Simulation summary

Within r²SCAN, an O atom (bonded to 2 In and 1 Ga; to 3 In and 1 Ga without the defect; 1.74 Å from the defect) at interstitial H (charge -1; as a hydroxyl; nearest metals Zn at 2.4 Å, In at 2.5 Å, In at 2.5 Å, In at 2.6 Å and Ga at 2.9 Å) in InGaZnO4 in a low-density amorphous state at 5.53 g/cm³ (remark: not checked against measurements; a learned potential made the glass; it may ionize in a larger cell; metals trap two of the electrons, and in HSE06 such forms are almost never as stable as charge +1; without the cell's charged background, about 0.2 eV higher per unit of positive charge; with the core hole its sign may differ) is found to have an initial-state contribution to the O 1s binding energy shift from the average over O atoms in the defect-free film of 0.37 eV and an initial-state O 1s core-level shift (CLS) from the same atom's binding energy in the pristine structure of -0.19 eV.